- Co2Ni3Si10 (Immm), -1.2% (001) biaxial strain: DFT (r2SCAN) lattice parameter along the a axis 3.730 Å, unit-cell parameter b 5.268 Å, c-axis lattice parameter 19.05 Å, ρ_calc 5.101 g/cc, average nearest-neighbor distance 2.278 Å, shortest Si–neighbor distance in the first coordination shell 2.261 Å